DFT results

At the GGA-PBEsol level, orthorhombic FeNi5Pd in Imm2 shows a density ρ of 9.656 g/cc, a mean nearest-neighbour (NN) spacing of 2.435 angstrom, a cell length a of 2.532 angstrom, a b lattice parameter of 3.487 angstrom, a c-axis lattice parameter of 17.75 angstrom and an avg. NN distance at the Pd site (12 neighbors) of 2.577 angstrom.
At the r2SCAN+D3(BJ) level, tetragonal sulfur dioxide in I4_1/amd shows a density ρ of 3.300 g/cc, a mean nearest-neighbour (NN) spacing of 1.877 angstrom, a cell length a of 3.884 angstrom, a c-axis lattice parameter of 8.548 angstrom and a minimum S–neighbor distance d_min of 1.877 angstrom. In experiments on SO2 (phase not stated), the density is 1.928 g/cm³ (82 K).
At the r²SCAN level, tetragonal AlAuHg2Se4 in I-42m shows a density ρ of 7.277 g/cc, a mean nearest-neighbour (NN) spacing of 2.504 angstrom, a cell length a of 6.017 angstrom, a c-axis lattice parameter of 11.86 angstrom and an avg. NN distance at the Au site (4 neighbors) of 2.621 angstrom.
According to HSE, orthorhombic In6OS2Se6 in Imm2 has a density ρ of 4.752 g/cc, a mean nearest-neighbour (NN) spacing of 2.400 angstrom, a cell length a of 12.09 angstrom, a b lattice parameter of 12.35 angstrom, a c-axis lattice parameter of 5.817 angstrom and an average first-shell bond length around the In site of 2.505 angstrom.